KHI2 in C2/c by r2SCAN meta-GGA (remark: without LO-TO splitting) => highest optical phonon frequency at Γ 878 1/cm